With r2SCAN, we obtain for O on C's site next to Ti on Si's site in 4H-SiC in P63mc (4H polytype, charge +2, on the C site with 4 Si at 1.88 to 1.90 Å and the Si site with 4 C at 1.88 to 1.89 Å, atom: C with 3 Si at 1.87 to 1.88 Å and 1 Ti at 1.97 Å, 2.0 Å from the defect) a Bader charge of C (ground state) of -2.44 e and a change in the Bader charge of C (from the perfect crystal) of 0.29 e. Calculations on the BCl(CH₂CH₃)₂···Zn(C₂H₅)Cl product complex formed by gas-phase ligand exchange between BCl₂CH₂CH₃ and Zn(C₂H₅)₂ (singlet spin state) with r²SCAN-D4//ωB97X-D3(BJ) (remark: not checked against measurements) yield an enthalpy at 298 K relative to the separated reactants of -130.6 kJ/mol.